Computed values

YAgW2O8 [C2/m]
functional: PBEsol
formation energy: -2.3 eV per atom

Hf2TiSe6 [#148], 2D slab, 1 layer
functional: PW91
remark: doubtful: it includes the strain energy of another functional's geometry
formation energy: -1.3 eV per atom

W2MoN3 [#31]
functional: PBE
formation energy: -0.2 eV per atom

PtCo2NiAl4 [P4/mmm]
functional: PBE
formation energy: -0.7 eV per atom